{"formula": "tetragonal AlIr5Hf2B2", "sg": "P4/mbm, No. 127", "xc": "PBEsol", "bulk modulus B0 [GPa]": 270}
{"formula": "tetragonal NbBa2O4", "sg": "P4/mmm, No. 123", "xc": "r2SCAN", "bulk modulus B0 [GPa]": 127}